rev-vdW-DF2 predicts that the band of the antisymmetric C-H stretch of CH3 bonded to C (4 modes per cell) at the reacting site after the step O-HfCl3* + iPrOH → O-HfCl2(OiPr)* + HCl (earlier: HfCl4 binds at O-H and loses Cl as HCl) on SiO2(101) (α-cristobalite, 4.9 single silanols/nm²) (1.6 nm² cell) (remark: the product may have lower forms) has a mean internuclear distance r of the bonds taking part in the stretch of 1.102 angstrom.